Computed values

At the PET-OMat-S (machine-learned potential) level, tetragonal CsRb2KH4 [#123] (remark: without LO-TO splitting) shows a highest Γ-point phonon frequency of 606 cm^-1. According to LDA, In2GaAlP4 [I-4] has a formation energy referenced to the I-42m phases of In3AlP4 and Ga3AlP4 of 1.572 meV/atom. At the LDA level, monoclinic ScBi3Se4Te2 [#8] shows a theoretical band gap of 0.6 eV. At the r²SCAN level, orthorhombic TiPdAg2 [#59] shows a formation energy from the elements of -0.2 eV atom⁻¹. At the PET-OMat-S (machine-learned potential) level, orthorhombic Na4In2PSb [#38] (in the Na4Ag2PSb lattice) shows a lowest q = 0 optical phonon frequency ν_opt (minus sign if imaginary) of 30.75 cm^-1. According to HSE, orthorhombic VMo3 [#71] has a transverse acoustic velocity v_T in polycrystalline form of 3.520 km/s and a Debye temperature from elastic wave velocities of 477.7 K. At the MACE-MPA-0 (machine-learned potential) level, tetragonal Cs2ThBrCl4I [#107] shows a mean atomic volume of 42 Å³/atom. According to WC, monoclinic SrMgO4 [#5] has a mean atomic volume of 12 Å³/atom. At the GGA-PBEsol level, cubic RbSrIrH6 [#216] shows a Hill shear modulus of 15.50 GPa, a Young's modulus (Voigt–Reuss–Hill average) of 40.55 GPa, a C11 of 60.73 GPa, a C12 of 22.54 GPa and a C44 of 13.47 GPa. According to HSE, trigonal Ge3Si2C [#156] ((10-10) plane strained biaxially by -0.5%) has a DOS near E_F (about ±0.2 eV) of 0.040 states/eV per atom, a strain-induced change in total energy of 0.643 meV/atom and an average in-plane normal stress (+ tensile, − compressive) of -1.144 GPa. According to r²SCAN, monoclinic CaSnSi2O7 [#5] has a mean Sn-site bond distance (CN = 6) of 2.063 Å. According to HSE, hexagonal BaAuSi [#194] has a mean atomic volume of 27 Å³/atom.